First-principles data

Rb3InSb2 (Ibam)
functional: r2SCAN+rVV10
ΔHf: -0.56 eV/atom

Rb2HgO2 (I4/mmm)
functional: r2SCAN+rVV10
ΔHf: -1.19 eV/atom

Sc2GeO5 (C2/c)
functional: r²SCAN
ΔHf: -3.07 eV/atom

PbZn26S27 (F-43m)
functional: r2SCANh
ΔHf: -0.98 eV/atom

SrAg5 (P6/mmm)
functional: r²SCAN
ΔHf: -0.18 eV/atom

InWO2 (R-3m)
functional: r²SCAN
ΔHf: -1.27 eV/atom

Pd3Bi2S2 (C2/m)
functional: r2SCAN+rVV10
ΔHf: -0.39 eV/atom

KCu2NbS4 (Ama2)
functional: r²SCAN
ΔHf: -1.00 eV/atom

Ti8Si (C2/m), spin polarization neglected
functional: r²SCAN
ΔHf: -0.13 eV/atom

Mg16Ta7NbN24 (Pm)
functional: r2SCANh
ΔHf: -1.27 eV/atom

cadmium dichloride (R-3m)
functional: r2SCAN+rVV10
ΔHf: -1.43 eV/atom
experiment: formation enthalpy = -389 kJ/mol (C19, 298 K)

SrHfZr2N4 (R3m)
functional: r²SCAN
ΔHf: -1.77 eV/atom

Co21Sn2B6 (Fm-3m)
functional: r²SCAN
ΔHf: -0.08 eV/atom

Bi3Cu4ScW8O32 (P-1)
functional: HSE
ΔHf: -1.85 eV/atom

Ca2Pt8Si (Amm2)
functional: r²SCAN
ΔHf: -0.78 eV/atom

PbTi(BO3)2 (R-3)
functional: r²SCAN
ΔHf: -2.58 eV/atom